## the CsCl-type NiAl(110) / CsCl-type IrAl(110) junction, listed from the bottom up, strained by up to 2.3%, close-packed rows parallel
DFT (r2SCAN) results
remark: this method missed its lab check; an idealized interface
work of adhesion Wad of the NiAl (lower)/IrAl (upper) interface: 3.82 J/m²

## C2/m β-Ga₂O₃ with 1.67% Zr substitution on the Ga sublattice (6.3×10²⁰ dopants/cm³), neutral impurity under periodic boundary conditions, site surrounded by 6 O, cell held at the undoped r2SCAN lattice, without spin-orbit coupling
TASK on r2SCAN geometries results
remark: the same calculation in HSE06 missed its lab check
Fermi level relative to the valence band maximum: 4.857 eV
increase in the optical gap ΔEg,opt: 0.806 eV
electron optical effective mass: 0.411 m_e
ωp (unscreened): 1.46 eV

## reaction TiCpCl3* + H* → TiCpCl2* + HCl* on Al-terminated γ-TiAl(110)
r2SCAN+rVV10//rev-vdW-DF2 results
remark: the same calculation in rev-vdW-DF2 missed its lab check; the energy of spin polarization is rev-vdW-DF2's; probably too high; only an estimate, as no saddle converged; the slab's lower magnetic state isn't used; the top lies below the separated reactants or products
energy barrier measured from the isolated adsorbed reactants: 0.80 eV

## isolated neutral Br–Bi atom pair, lowest electronic state found, head-on collision, vs. center-of-mass energy
scalar-relativistic CCSD(T) results
remark: not checked against measurements
turning-point distance for a collision energy of 300 eV: 0.972 Å
turning-point distance for a collision energy of 1000 eV: 0.720 Å
turning-point distance for a collision energy of 3000 eV: 0.522 Å

## CaPtIn2 (Cmcm), r2SCAN structure, axes a < c < b
hybrid DFT (HSE06) results
a-axis ρ₀λ figure of merit in the constant-mean-free-path approximation: 15.1 ×10⁻¹⁶ Ω m²
ρ₀λ product along b (constant mean free path approximation): 21.7 ×10⁻¹⁶ Ω m²
ρ₀λ product along c (constant mean free path approximation): 12.0 ×10⁻¹⁶ Ω m²
ratio λ/⟨σ⟩ of mean free path to direction-averaged conductivity (constant λ): 15.3 ×10⁻¹⁶ Ω m²

## polar orthorhombic (Pca21) Hf₀.₅Zr₀.₅O₂ with Sb on 12.5% of the cation sites and compensating vacancies on 3.12% of the O sites, zero pressure, one Hf₁₄Zr₁₄Sb₄O₆₂ SQS
r2SCAN+rVV10 results
remark: not checked against measurements
unit-cell dimension a: 5.321 Å
unit-cell parameter b: 5.071 Å
cell parameter c: 5.094 Å

## mono-H-terminated Si(110), one H per top-layer Si, etch step (*Si)(*SiH)2SiCl + Cl(g) → (*SiH)2SiCl2 + *Si• (Cl• breaking the Si-Si back bond), 1.25 nm² supercell
HSE06-D3(BJ)//r2SCAN+rVV10 with a ωB97M-V cluster correction results
remark: not checked against measurements; without the halogen atom's spin-orbit coupling
reaction energy from the separated reactants to the product: -1.67 eV

## Ir(100) with one Ir atom 3.8 Å below the surface replaced by Cu
rev-vdW-DF2 results
remark: the real surface reconstructs, unlike this one
vertical position of Cu above the clean surface's outermost atoms: -3.78 Å
deviation of the copper atom from the regular lattice position: 0.01 Å
d_min(Cu–Ir): 2.73 Å
Cu Bader charge: 0.32 e
largest atomic displacement in the host lattice: 0.02 Å

## gas-phase reaction Al(acac)3 + H2O → Al(OH)(acac)2 + Hacac, acac: acetylacetonato
transition-state theory on ωB97M-V results
remark: not checked against measurements; the barrier from the reactants' complex may be much higher
log10 of the pseudo-first-order rate coefficient (s⁻¹) at 200 °C under 100 Pa of the co-reactant: -7.0
log10 of the pseudo-first-order rate coefficient (s⁻¹) at 300 °C under 100 Pa of the co-reactant: -5.4
log10 of the pseudo-first-order rate coefficient (s⁻¹) at 400 °C under 100 Pa of the co-reactant: -4.2

## germanium (#227), H on an interstitial site at the Shockley partial with a 30° angle between Burgers vector and dislocation line, Burgers vector 1/6⟨112⟩, line along ⟨110⟩, glide plane (111), core structure: glide set, with its core atoms paired along the line, one defect per 16.1 Å of line
DFT (r2SCAN) results
dNN(H), bulk, q = +1: 1.66 Å
Lowdin charge of H, bulk defect in charge state +1: -0.07 e

## rhodium silicide (#62), one O atom captured by the Si monovacancy, O coordinated by 2 Si and 1 Rh
DFT (r2SCAN) results
Bader charge on O: -1.44 e
Bader atomic volume of oxygen: 11.2 Å³

## unsupported 5-cation-layer Hf₀.₅Zr₀.₅O₂ (1̄11) slab cleaved from the monoclinic P21/c phase, alternating Hf/Zr planes, (1×2) surface cell, no adsorbates
one-shot HSE06 on r2SCAN+rVV10 orbitals and geometries results
remark: this method missed its lab check; the k-mesh can miss a band edge
ionization energy from the bulk VBM averaged over both surfaces: 7.95 eV

## gas-phase reaction CHCl3 → CCl3 + H
ωB97M(2)//PBE0-D3(BJ) results
bond dissociation enthalpy at 298 K: 391.5 kJ/mol

## Ta(110) (clean surface), reaction aniline → C6H6N* + H* (by C-H scission), A = 1.23 nm², P = 10 Pa
transition-state theory on rev-vdW-DF2//r2SCAN+rVV10 results
remark: this method missed its lab check on sticking probabilities
log10 of net reaction events per site per second at 150 °C, disregarding competing reactions: 4.4
log10 of net reaction events per site per second at 250 °C, disregarding competing reactions: 4.4
log10 of net reaction events per site per second at 350 °C, disregarding competing reactions: 4.3
log10 of net reaction events per site per second at 450 °C, disregarding competing reactions: 4.3

## solid Hf(C5H5)2(Me)Cl, molecular crystal, P21/c, Z = 4 per primitive cell, hypothetical packing taken from the Zr analogue, ordered model of a disordered structure
rev-vdW-DF2 results
remark: this method missed its lab check on differences between like compounds; this functional's sublimation energies depend on the pseudopotentials
static energy of sublimation ΔE_sub, phonons and molecular vibrations excluded: 104.1 kJ/mol
Δ_subH at 298 K (approximated by static Δ_subE − 2RT): 99.2 kJ/mol
intermolecular cohesive energy (molecules fixed in their crystal conformation): 109.6 kJ/mol
ΔE_relax (isolated molecule, crystal geometry → optimized geometry): -5.5 kJ/mol

## gas-phase dissociative electron attachment e⁻ + MoO(acac) → MoO + acac⁻, acac: acetylacetonato
r2SCAN-D4//ωB97X-D3(BJ) results
remark: not checked against measurements; a ground state's spin is unsure
thermodynamic threshold energy at 0 K: 2.32 eV